At the DFT-r2SCAN level, a neutral La vacancy defect (v$_{\mathrm{La}}$) (site 2 of 2) in tetragonal intermetallic La$_3$Y$_{12}$Sc (P4/mmm, tetragonal) (32-atom supercell) shows a mean outward displacement of first-shell atoms from the defect site of 0.000 Å and a largest displacement of a host atom of 0.085 Å.